According to DFT-r2SCAN, MgHgS2 (Pmc21) has a distance between the nearest magnesium and sulfur atoms of 2.45 Å and a distance between the nearest mercury and sulfur atoms of 2.57 Å.

According to r²SCAN+U, K2FeF5 (C2/m) has a dω_max/dP of 8.1 cm-1/GPa, a Grüneisen constant of the highest-frequency vibration of 0.57, a lowest mode gamma of vibrations at 50 cm-1 or higher of -0.9 and a bulk modulus of elasticity of 39 GPa.

According to r²SCAN with spin–orbit coupling, AgHg2InSe4 (Cm) (remark: The undoped crystal's own electrons and holes change the coefficient by 10 μV/K or more up to 10¹⁹ per cm³ at 300 K, up to 10²⁰ at 600 K and up to 10²⁰ at 900 K, and the second set's often at heavier doping and lower temperature too. Those values, of which some even have their sign reversed, hang on the gap, and on giving electrons and holes the same relaxation time. r2SCAN usually makes a gap too narrow. HSE06 gives these bands a gap of 0.23 eV) has a thermopower S (undoped, T = 300 K) of -31 μV/K, a thermopower S (undoped, T = 600 K) of -36 μV/K and a thermopower S (undoped, T = 900 K) of -42 μV/K.

According to r²SCAN+U+rVV10, CdI2-type MnI2 (remark: without LO-TO splitting) has a maximum zone-center phonon frequency (no LO-TO splitting) of 185 cm-1.

According to DFT-r2SCAN, NiCo4VS8 (R3m) has a √⟨u²⟩ per Cartesian component for Ni at 0 K of 0.040 Å, a √⟨u²⟩ per Cartesian component for Co at 0 K of 0.038 Å, a √⟨u²⟩ per Cartesian component for V at 0 K of 0.039 Å and a √⟨u²⟩ per Cartesian component for S at 0 K of 0.045 Å.

At the DFT-r2SCAN level, AgCd2InS4 (I-42m) shows a Fröhlich binding energy for holes of 34 meV and a large-polaron binding energy for electrons of 16 meV.

According to r²SCAN with spin–orbit coupling, n-type carriers in LuGaO3 (P63/mmc) has a peak thermoelectric power factor per relaxation time at 300 K of 2.3 ×10¹⁰ W/(m K² s), a peak thermoelectric power factor per relaxation time at 600 K of 6.6 ×10¹⁰ W/(m K² s) and a peak thermoelectric power factor per relaxation time at 900 K of 13 ×10¹⁰ W/(m K² s).

At the HSE06 with spin–orbit coupling level, p-type carriers in CaY2Te4 (P2/m) shows a peak thermoelectric power factor per relaxation time at 300 K of 4.1 ×10¹⁰ W/(m K² s), a peak thermoelectric power factor per relaxation time at 600 K of 13 ×10¹⁰ W/(m K² s) and a peak thermoelectric power factor per relaxation time at 900 K of 23 ×10¹⁰ W/(m K² s).